With r2SCAN+rVV10, we obtain for Li2MnTeO6 in C2 a maximum spin magnetic moment on a single atom of 2.616 μB.

With v2-sregTM, we obtain for a freestanding sheet of orthorhombic VSe2 (vanadium diselenide) in Cmce (1 layer) a maximum spin magnetic moment on a single atom of 1.047 μB.

Calculations on double perovskite Sm2MnNiO6 with DFT (PBEsol) yield a maximum spin magnetic moment on a single atom of 5.020 μB.

With r2SCAN+rVV10, we obtain for trigonal CoPtF6 in P-31c a maximum spin magnetic moment on a single atom of 2.678 μB.

With HLE17, we obtain for M'-gadolinium tantalate a maximum spin magnetic moment on a single atom of 6.661 μB.

With HSE06+D3(BJ), we obtain for a freestanding sheet of trigonal RuI3 (ruthenium(III) iodide) in P-31m (1 layer) a maximum spin magnetic moment on a single atom of 0.845 μB.

With DFT (PBEsol), we obtain for CoCr2O4 in I41/amd a maximum spin magnetic moment on a single atom of 2.703 μB.

With DFT (PBEsol), we obtain for tetragonal Cs2VF4 in I4/mmm (remark: not the ground state) a maximum spin magnetic moment on a single atom of 2.338 μB.

With hybrid DFT (HSE06), we obtain for Ag2IrF6 in P-31m a maximum spin magnetic moment on a single atom of 0.773 μB.

With BEEF-vdW, we obtain for rhombohedral Sr4IrO6 in R-3c a maximum spin magnetic moment on a single atom of 0.590 μB.

Calculations on the (010) facet of orthorhombic TlFeBr3 in Pnma (3.8 Å film) with PBEsol+SOC yield a maximum spin magnetic moment on a single atom of 3.330 μB and a largest orbital moment magnitude on any atom of 0.110 μB.

Calculations on CsLiFeS2 in Cmme with DFT (r2SCAN) yield a maximum spin magnetic moment on a single atom of 3.399 μB.

With DFT (r2SCAN), we obtain for silicon incorporated on the bismuth sublattice in trigonal Na3Bi (sodium bismuthide) in P-3c1 (1 in 6) (remark: doubtful: differences from other cells or methods may come from unequal k-meshes, smearings or other settings) a maximum spin magnetic moment on a single atom of 0.409 μB.

With hybrid DFT (HSE06), we obtain for molybdenum incorporated on the strontium sublattice (12-fold site) in Ruddlesden–Popper Sr3Ti2O7 (16.7% Mo) (remark: doubtful: two programs disagree under PBEsol) a maximum spin magnetic moment on a single atom of 1.598 μB.

Calculations on Se substituting for Br in KHBr2 in I4/mcm (1 in 16) with DFT (r2SCAN) (remark: doubtful: two programs disagree under PBEsol) yield a maximum spin magnetic moment on a single atom of 0.141 μB.

With hybrid DFT (HSE06), we obtain for oxygen incorporated on the chlorine sublattice in monoclinic K4HClBr2 in P2/m (1 in 4) (remark: doubtful: differences from other cells or methods may come from unequal k-meshes, smearings or other settings) a maximum spin magnetic moment on a single atom of 0.970 μB.

Calculations on monoclinic Sr3CuPtO6 in C2/c with DFT (r2SCAN) (remark: not the ground state) yield a maximum spin magnetic moment on a single atom of 0.633 μB.

In experiments on MnS (α, Fm-3m), the ordered moment is 5 μB (for Mn, low temperature, neutron diffraction). Calculations on orthorhombic MnS (manganese sulfide) in Cmc2_1 with DFT (PBEsol) yield a maximum spin magnetic moment on a single atom of 3.803 μB.

Calculations on triclinic Li2AgMnCl6 in P1 with BEEF-vdW yield a maximum spin magnetic moment on a single atom of 3.803 μB.

With v2-sregTM, we obtain for trigonal K2BaMnV2O8 in P-3m1 a maximum spin magnetic moment on a single atom of 4.422 μB.

With vdW-DF-cx, we obtain for a slab cut parallel to the (100) plane of Cs2MoOF5 (about 10 Å thick ({110} on the underlying cubic axes), with Br for the outermost F) a maximum spin magnetic moment on a single atom of 0.804 μB.

Calculations on trigonal UV2O6 in P-31m with PBEsol+SOC yield a maximum spin magnetic moment on a single atom of 1.285 μB and a largest orbital moment magnitude on any atom of 1.377 μB.

With r2SCAN+rVV10, we obtain for a freestanding sheet of monoclinic PbMnBr4 in P2/m (3 layers) a maximum spin magnetic moment on a single atom of 4.625 μB.

With MGGAC, we obtain for orthorhombic Cr2TiO4 in Fddd a maximum spin magnetic moment on a single atom of 3.561 μB.